Calculated properties

formula; symmetry; system; method; result
PdCu2 intermetallic; C2/m; P = 4 GPa; GGA-PBEsol; volume 12 Å³ per atom
ordered Zn0.5Hg0.5Se; P3m1; -; DFT-LDA; lowest optical phonon at the zone centre (negative if imaginary) 19.57 cm⁻¹
MoCs2OF5; I4mm; -; PBEsol+SOC; "largest spin moment on one atom 0.846 μB; largest orbital moment on one atom, in size 0.054 μB"
Mg2Ca2AsS2Cl; Imm2; -; DFT-LDA; calculated smallest direct gap 1.761 eV